DFT results

With rev-vdW-DF2, we obtain for OH adsorbed on the (211) surface of iridium precovered with 1.6 hfac per nm² (1.82 nm² cell, hfac: hexafluoroacetylacetonate) a net Bader charge of the adsorbate of -0.38 e, an adsorption-induced work function change of -0.07 eV and a highest harmonic vibrational frequency of the adsorbate of 3580 cm^-1.